DFT results

HISS predicts that Ga5PAs3Sb (R3m) has a calculated minimum direct band gap of 0.946 eV.